compound  space group  case  method  remark  result
amorphous InGaZnO4 of low density (5.24 g/cm³)  -  In atom (neighbours O at 2.11, 2.16, 2.19 and 2.29 Å; H at 1.77 Å; nearest metal Zn at 3.12 Å; 1.77 Å from the defect) at interstitial H (charge -1; as H on metal; nearest metals In at 1.8 Å, In at 2.9 Å, Zn at 3.3 Å, In at 3.4 Å and Zn at 3.5 Å)  HSE06 ΔSCF on r2SCAN geometries  not checked against measurements; a learned potential made the glass; usually not the lowest form at this charge; without the cell's charged background, about 0.2 eV higher per unit of positive charge  In 3d binding energy relative to the average for indium in the defect-free film -0.24 eV
bixbyite In2O3  Ia-3  Si on In's site next to a vacancy of In, charge -2, on the In site with 6 O at 2.18 Å and the In site with 6 O at 2.13 to 2.23 Å, atom: In with 6 O at 2.07 to 2.41 Å, 3.3 Å from the defect  PBEsol ΔSCF on r2SCAN geometries  such values missed their lab check, which had only other elements  indium 3d core-electron binding energy minus its value at the same site in the defect-free lattice -0.69 eV; In 3d XPS chemical shift vs. the mean of all indium sites in the defect-free crystal -0.68 eV
amorphous oxide with a metal composition of In:Ga:Zn = 3:1:2  -  In atom (neighbours O at 2.14, 2.16, 2.17, 2.26 and 2.29 Å; H at 1.88 Å; nearest metal Zn at 3.18 Å; 1.88 Å from the defect) at an O vacancy holding two H (charge 0; as two H on metals; the missing O was bonded to 2 In and 1 Ga; nearest metals Ga at 1.8 Å, In at 2.1 Å, In at 2.4 Å, Ga at 3.4 Å and Zn at 3.5 Å)  HSE06 ΔSCF on r2SCAN geometries  not checked against measurements; a learned potential made the glass  In 3d binding energy relative to the average for indium in the defect-free film -0.20 eV
amorphous oxide with a metal composition of In:Ga:Zn = 5:1:3  -  In atom (with a share of the trapped electrons; neighbours O at 2.20, 2.21, 2.23 and 2.23 Å; nearest metal In at 2.99 Å; 1.8 Å from the defect) at an O vacancy (charge 0; the missing O was bonded to 4 In; nearest metals In at 1.8 Å, In at 2.2 Å, In at 2.3 Å, In at 2.5 Å and In at 3.7 Å)  HSE06 ΔSCF on r2SCAN geometries  not checked against measurements; a learned potential made the glass  In 3d binding energy relative to the average for indium in the defect-free film -0.55 eV
amorphous oxide with a metal composition of In:Ga:Zn = 1:3:6  -  In atom (neighbours O at 2.02, 2.11, 2.11, 2.25, 2.27 and 2.37 Å; nearest metal Ga at 2.93 Å), no defects, quench #3  LAK ΔSCF on r2SCAN geometries  not checked against measurements; a learned potential made the glass  In 3d binding energy relative to the average for indium in the defect-free film 0.00 eV
amorphous oxide with a metal composition of In:Ga:Zn = 1:3:2  -  In atom (neighbours O at 2.05, 2.10 and 2.20 Å; H at 1.79 and 1.99 Å; nearest metal Zn at 3.08 Å; 1.58 Å from the defect) at an O vacancy holding two H (charge 0; as two H on metals; the missing O was bonded to 2 In, 1 Ga and 1 Zn; nearest metals In at 1.6 Å, Ga at 1.8 Å, Zn at 2.7 Å, In at 3.3 Å and Ga at 3.8 Å)  HSE06 ΔSCF on r2SCAN geometries  not checked against measurements; a learned potential made the glass; the structure isn't a minimum in HSE06; includes a lasting rearrangement of the glass  In 3d binding energy relative to the average for indium in the defect-free film 0.31 eV
amorphous oxide with a metal composition of In:Ga:Zn = 1:4:1  -  In atom (with a share of the trapped electrons; neighbours O at 2.09, 2.14, 2.24, 2.31 and 2.59 Å; nearest metal In at 2.82 Å; 3.92 Å from the defect) at interstitial H (charge -1; as a hydroxyl; nearest metals Ga at 2.4 Å, Ga at 2.5 Å, In at 2.6 Å, Ga at 2.7 Å and In at 2.9 Å)  r2SCAN ΔSCF  not checked against measurements; a learned potential made the glass; metals trap two of the electrons, and in HSE06 such forms are almost never as stable as charge +1; includes a lasting rearrangement of the glass; without the cell's charged background, about 0.2 eV higher per unit of positive charge  In 3d binding energy relative to the average for indium in the defect-free film -0.43 eV
amorphous InGaO_x (In/Ga = 1/2)  -  In atom (with a share of the trapped electrons; neighbours O at 2.12, 2.17, 2.26 and 2.37 Å; nearest metal In at 2.77 Å; 2.68 Å from the defect) at interstitial H (charge -1; as a hydroxyl; nearest metals Ga at 2.3 Å, Ga at 2.5 Å, In at 2.7 Å, Ga at 2.9 Å and In at 3.1 Å)  r2SCAN ΔSCF  not checked against measurements; a learned potential made the glass; metals trap two of the electrons, and in HSE06 such forms are almost never as stable as charge +1; without the cell's charged background, about 0.2 eV higher per unit of positive charge  In 3d binding energy relative to the average for indium in the defect-free film -0.09 eV
amorphous InGaO_x (In/Ga = 1/5)  -  In atom (with a share of the trapped electrons; neighbours O at 2.14, 2.26, 2.36 and 2.56 Å; nearest metal Ga at 2.58 Å; 4.13 Å from the defect) at interstitial H (charge -1; as a hydroxyl; nearest metals Ga at 2.6 Å, Ga at 2.6 Å, Ga at 2.7 Å, Ga at 2.8 Å and Ga at 2.8 Å)  r2SCAN ΔSCF  not checked against measurements; a learned potential made the glass; metals trap two of the electrons, and in HSE06 such forms are almost never as stable as charge +1; includes a lasting rearrangement of the glass; without the cell's charged background, about 0.2 eV higher per unit of positive charge  In 3d binding energy relative to the average for indium in the defect-free film -0.20 eV
amorphous oxide with a metal composition of In:Ga:Zn = 4:2:3  -  In atom (neighbours O at 2.11, 2.14, 2.21, 2.23, 2.24 and 2.26 Å; nearest metal Zn at 2.93 Å), no defects, quench #2  r2SCAN ΔSCF  not checked against measurements; a learned potential made the glass  In 3d binding energy relative to the average for indium in the defect-free film -0.21 eV
amorphous In-Ga-Zn oxide (In:Ga:Zn = 2:2:1)  -  In atom (neighbours O at 2.02, 2.09, 2.21, 2.30, 2.32 and 2.34 Å; nearest metal Ga at 3.04 Å; 2.71 Å from the defect) at interstitial H (charge +1; as a hydroxyl; nearest metals In at 2.3 Å, In at 2.6 Å, In at 2.7 Å, In at 2.7 Å and Ga at 3.0 Å)  HSE06 ΔSCF on r2SCAN geometries  not checked against measurements; a learned potential made the glass; includes a lasting rearrangement of the glass; without the cell's charged background, about 0.2 eV higher per unit of positive charge  In 3d binding energy relative to the average for indium in the defect-free film 0.06 eV
amorphous oxide with a metal composition of In:Ga:Zn = 10:1:1  -  In atom (with a share of the trapped electrons; neighbours O at 2.16, 2.22, 2.31 and 2.41 Å; nearest metal In at 3.19 Å; 1.85 Å from the defect) at an O vacancy (charge 0; the missing O was bonded to 3 In; nearest metals In at 1.9 Å, In at 2.0 Å, In at 2.3 Å, In at 3.5 Å and In at 3.8 Å)  LAK ΔSCF on r2SCAN geometries  not checked against measurements; a learned potential made the glass; it may ionize in a larger cell  In 3d binding energy relative to the average for indium in the defect-free film -0.36 eV
amorphous In-Ga oxide (In:Ga = 2:1)  -  In atom (with a share of the trapped electrons; neighbours O at 2.17, 2.19, 2.22 and 2.29 Å; nearest metal In at 2.97 Å; 3.59 Å from the defect) at interstitial H (charge -1; as a hydroxyl; nearest metals In at 2.4 Å, In at 2.6 Å, In at 2.7 Å, In at 2.8 Å and Ga at 3.1 Å)  HSE06 ΔSCF on r2SCAN geometries  not checked against measurements; a learned potential made the glass; metals trap two of the electrons, and in HSE06 such forms are almost never as stable as charge +1; without the cell's charged background, about 0.2 eV higher per unit of positive charge  In 3d binding energy relative to the average for indium in the defect-free film -0.39 eV
amorphous oxide with a metal composition of In:Ga:Zn = 1:2:1  -  In atom (with a share of the trapped electrons; neighbours O at 2.17, 2.22, 2.35 and 2.37 Å; nearest metal Ga at 2.65 Å; 4.55 Å from the defect) at interstitial H (charge -1; as a hydroxyl; nearest metals Ga at 2.3 Å, Zn at 2.3 Å, In at 2.6 Å, Ga at 2.8 Å and Ga at 3.0 Å)  HSE06 ΔSCF on r2SCAN geometries  not checked against measurements; a learned potential made the glass; it may ionize in a larger cell; metals trap two of the electrons, and in HSE06 such forms are almost never as stable as charge +1; without the cell's charged background, about 0.2 eV higher per unit of positive charge  In 3d binding energy relative to the average for indium in the defect-free film -0.77 eV
amorphous InZnO_x (In/Zn = 2/1)  -  In atom (with a share of the trapped electrons; neighbours O at 2.12, 2.24, 2.31 and 2.32 Å; nearest metal In at 3.04 Å; 1.41 Å from the defect) at an O vacancy (charge 0; the missing O was bonded to 3 In; nearest metals In at 1.4 Å, In at 2.1 Å, In at 2.4 Å, In at 3.3 Å and In at 3.3 Å)  r2SCAN ΔSCF  not checked against measurements; a learned potential made the glass  In 3d binding energy relative to the average for indium in the defect-free film -0.04 eV
amorphous oxide with a metal composition of In:Ga:Zn = 2:1:2  -  In atom (with a share of the trapped electrons; neighbours O at 2.13, 2.17, 2.24 and 2.41 Å; nearest metal Zn at 2.53 Å; 2.88 Å from the defect) at interstitial H (charge -1; as a hydroxyl; nearest metals Zn at 2.6 Å, In at 2.7 Å, In at 2.7 Å, Zn at 2.9 Å and In at 2.9 Å)  LAK ΔSCF on r2SCAN geometries  not checked against measurements; a learned potential made the glass; it may ionize in a larger cell; metals trap two of the electrons, and in HSE06 such forms are almost never as stable as charge +1; without the cell's charged background, about 0.2 eV higher per unit of positive charge  In 3d binding energy relative to the average for indium in the defect-free film -0.78 eV
amorphous oxide with a metal composition of In:Ga:Zn = 4:1:1  -  In atom (with a share of the trapped electrons; neighbours O at 2.07, 2.10 and 2.19 Å; nearest metal In at 2.98 Å; 1.69 Å from the defect) at an O vacancy (charge 0; the missing O was bonded to 4 In; nearest metals In at 1.7 Å, In at 1.9 Å, In at 2.4 Å, In at 2.7 Å and In at 3.5 Å)  LAK ΔSCF on r2SCAN geometries  not checked against measurements; a learned potential made the glass  In 3d binding energy relative to the average for indium in the defect-free film 0.00 eV
amorphous oxide with a metal composition of In:Ga:Zn = 1:1:2  -  In atom (with a share of the trapped electrons; neighbours O at 2.20, 2.24, 2.27 and 2.33 Å; nearest metal Zn at 2.77 Å; 1.72 Å from the defect) at an O vacancy (charge 0; the missing O was bonded to 2 In and 2 Zn; nearest metals Zn at 1.7 Å, In at 1.7 Å, In at 2.3 Å, Zn at 3.0 Å and Ga at 3.5 Å)  HSE06 ΔSCF on r2SCAN geometries  not checked against measurements; a learned potential made the glass; the structure isn't a minimum in HSE06  In 3d binding energy relative to the average for indium in the defect-free film -0.19 eV
amorphous InZnO_x (In/Zn = 5/1)  -  In atom (neighbours O at 2.12, 2.16, 2.18, 2.19, 2.22 and 2.26 Å; nearest metal In at 2.98 Å), no defects, quench #1  HSE06 ΔSCF on r2SCAN geometries  not checked against measurements; a learned potential made the glass  In 3d binding energy relative to the average for indium in the defect-free film 0.03 eV
zinc-blende InP  F-43m  interstitial In, charge +1, atom: In with 4 P at 2.69 to 2.70 Å and 6 In at 3.09 to 3.10 Å, part of the defect  PBEsol ΔSCF on r2SCAN geometries  such values missed their lab check, which had only other elements; one k-point can split like atoms by about 0.3 eV  In 3d core-electron binding energy shift (ΔCEBE) relative to the pristine lattice -0.06 eV
amorphous SiO2 film on amorphous InGaZnO4  -  In atom (bonded to 5 O at 2.00 to 2.34 Å; 3.4 Å from the defect's centre; 0.6 Å into the amorphous SiO2 from the interface) at an O vacancy (charge +2; 1.3 Å into the amorphous InGaZnO4 from the interface) in a stack  HSE06 ΔSCF  atoms' shifts narrowly missed their lab check; one small model of the interface; includes a wider rearrangement of the stack; atoms move off their sites; not converged with the cell's size  ΔBE (In 3d, same atom, with defect minus without) 1.43 eV
amorphous In-Ga-Zn oxide (In:Ga:Zn = 2:1:1)  -  In atom (with a share of the trapped electrons; neighbours O at 2.11, 2.13 and 2.21 Å; nearest metal In at 2.93 Å; 2.74 Å from the defect) at interstitial H (charge -1; as a hydroxyl; nearest metals Ga at 2.5 Å, Ga at 2.6 Å, In at 2.7 Å, In at 2.7 Å and In at 2.8 Å)  r2SCAN ΔSCF  not checked against measurements; a learned potential made the glass; metals trap two of the electrons, and in HSE06 such forms are almost never as stable as charge +1; includes a lasting rearrangement of the glass; without the cell's charged background, about 0.2 eV higher per unit of positive charge  In 3d binding energy relative to the average for indium in the defect-free film -0.14 eV
amorphous InGaO_x (In/Ga = 1/1)  -  In atom (with a share of the trapped electrons; neighbours O at 2.14, 2.17, 2.20 and 2.32 Å; nearest metal In at 3.04 Å; 5.16 Å from the defect) at interstitial H (charge -1; as a hydroxyl; nearest metals In at 2.4 Å, Ga at 2.5 Å, In at 2.5 Å, In at 2.7 Å and Ga at 3.0 Å)  HSE06 ΔSCF on r2SCAN geometries  not checked against measurements; a learned potential made the glass; metals trap two of the electrons, and in HSE06 such forms are almost never as stable as charge +1; includes a lasting rearrangement of the glass; without the cell's charged background, about 0.2 eV higher per unit of positive charge  In 3d binding energy relative to the average for indium in the defect-free film -0.63 eV
monoclinic HfO2  P2_1/c, monoclinic  V_{O}-In_{Hf} associate, charge -1, on the O site with 3 Hf at 2.04 to 2.14 Å, atom: In with 4 O at 2.18 to 2.45 Å, part of the defect  PBEsol ΔSCF on r2SCAN geometries  such values missed their lab check, which had only other elements  In 3d binding energy minus that of indium substituting for hafnium in charge state -1 -0.23 eV